DFT results

Formula	Symmetry	System	Theory	Remark	Result
skutterudite cobalt triarsenide	-	free holes	HSE06 + spin-orbit coupling	-	Seebeck coefficient at 900 K (doping 1e+18 per cm³) 206 μV/K; Seebeck coefficient at 900 K (doping 1e+19 per cm³) 191 μV/K; Seebeck coefficient at 900 K (doping 1e+20 per cm³) 75 μV/K
γ-Zr(H<sub>2</sub>PO<sub>4</sub>)(PO<sub>4</sub>)·2H<sub>2</sub>O	-	electron carriers	HSE06 + spin-orbit coupling	The electrons are so heavy that they may hop rather than move in bands, which the calculation assumes	Seebeck coefficient at 900 K (doping 1e+18 per cm³) -819 μV/K; Seebeck coefficient at 900 K (doping 1e+19 per cm³) -621 μV/K; Seebeck coefficient at 900 K (doping 1e+20 per cm³) -423 μV/K; Seebeck coefficient at 900 K (doping 1e+21 per cm³) -227 μV/K
Se2S	P21	electrons	HSE06 + spin-orbit coupling	-	Seebeck coefficient at 900 K (doping 1e+18 per cm³) -754 μV/K; Seebeck coefficient at 900 K (doping 1e+19 per cm³) -556 μV/K; Seebeck coefficient at 900 K (doping 1e+20 per cm³) -360 μV/K; Seebeck coefficient at 900 K (doping 1e+21 per cm³) -175 μV/K
ditellurium pentoxide	P2<sub>1</sub>	free holes	HSE06 + spin-orbit coupling	-	Seebeck coefficient at 900 K (doping 1e+18 per cm³) 776 μV/K; Seebeck coefficient at 900 K (doping 1e+19 per cm³) 578 μV/K; Seebeck coefficient at 900 K (doping 1e+20 per cm³) 379 μV/K; Seebeck coefficient at 900 K (doping 1e+21 per cm³) 179 μV/K
DyCuW2O8	P-1	holes	hybrid DFT (HSE06)	-	Seebeck coefficient at 900 K (doping 1e+18 per cm³) 772 μV/K; Seebeck coefficient at 900 K (doping 1e+19 per cm³) 574 μV/K; Seebeck coefficient at 900 K (doping 1e+20 per cm³) 376 μV/K; Seebeck coefficient at 900 K (doping 1e+21 per cm³) 179 μV/K
Ba<sub>3</sub>MoO<sub>6</sub>	C2/m	electron carriers	HSE06 + spin-orbit coupling	-	Seebeck coefficient at 900 K (doping 1e+18 per cm³) -706 μV/K; Seebeck coefficient at 900 K (doping 1e+19 per cm³) -508 μV/K; Seebeck coefficient at 900 K (doping 1e+20 per cm³) -315 μV/K; Seebeck coefficient at 900 K (doping 1e+21 per cm³) -141 μV/K
SrMg<sub>2</sub>WN<sub>4</sub>	Pmn2<sub>1</sub>	free holes	r2SCAN + spin-orbit coupling	-	Seebeck coefficient at 900 K (doping 1e+18 per cm³) 827 μV/K; Seebeck coefficient at 900 K (doping 1e+19 per cm³) 629 μV/K; Seebeck coefficient at 900 K (doping 1e+20 per cm³) 431 μV/K; Seebeck coefficient at 900 K (doping 1e+21 per cm³) 235 μV/K
Rb<sub>2</sub>Pt<sub>3</sub>S<sub>4</sub>	Fmmm	free holes	HSE06 + spin-orbit coupling	-	Seebeck coefficient at 900 K (doping 1e+18 per cm³) 702 μV/K; Seebeck coefficient at 900 K (doping 1e+19 per cm³) 504 μV/K; Seebeck coefficient at 900 K (doping 1e+20 per cm³) 310 μV/K; Seebeck coefficient at 900 K (doping 1e+21 per cm³) 139 μV/K
BaIrIn<sub>4</sub>	Pmma	electron carriers	HSE06 + spin-orbit coupling	-	Seebeck coefficient at 900 K (doping 1e+18 per cm³) 13 μV/K; Seebeck coefficient at 900 K (doping 1e+19 per cm³) 13 μV/K; Seebeck coefficient at 900 K (doping 1e+20 per cm³) 13 μV/K; Seebeck coefficient at 900 K (doping 1e+21 per cm³) 14 μV/K
BeAs<sub>2</sub>	C2/c	electron carriers	r2SCAN + spin-orbit coupling	The undoped crystal's own electrons and holes change the coefficient by 10 μV/K or more up to 10¹⁸ per cm³ at 600 K and up to 10¹⁹ at 900 K, and the second set's often at heavier doping and lower temperature too. Those values hang on the gap, and on giving electrons and holes the same relaxation time. r2SCAN usually makes a gap too narrow. HSE06 gives these bands a gap of 0.92 eV	Seebeck coefficient at 900 K (doping 1e+18 per cm³) -62 μV/K; Seebeck coefficient at 900 K (doping 1e+19 per cm³) -387 μV/K; Seebeck coefficient at 900 K (doping 1e+20 per cm³) -282 μV/K; Seebeck coefficient at 900 K (doping 1e+21 per cm³) -114 μV/K
BiInS<sub>3</sub>	P2<sub>1</sub>/m	free holes	r2SCAN + spin-orbit coupling	The undoped crystal's own electrons and holes change the coefficient by 10 μV/K or more up to 10¹⁸ per cm³ at 900 K, and the second set's often at heavier doping and lower temperature too. Those values hang on the gap, and on giving electrons and holes the same relaxation time. r2SCAN usually makes a gap too narrow. HSE06 gives these bands a gap of 1.39 eV	Seebeck coefficient at 900 K (doping 1e+18 per cm³) 641 μV/K; Seebeck coefficient at 900 K (doping 1e+19 per cm³) 563 μV/K; Seebeck coefficient at 900 K (doping 1e+20 per cm³) 367 μV/K; Seebeck coefficient at 900 K (doping 1e+21 per cm³) 171 μV/K
germanium dioxide	C2	free holes	r2SCAN + spin-orbit coupling	The holes are so heavy that they may hop rather than move in bands, which the calculation assumes	Seebeck coefficient at 900 K (doping 1e+18 per cm³) 858 μV/K; Seebeck coefficient at 900 K (doping 1e+19 per cm³) 659 μV/K; Seebeck coefficient at 900 K (doping 1e+20 per cm³) 461 μV/K; Seebeck coefficient at 900 K (doping 1e+21 per cm³) 263 μV/K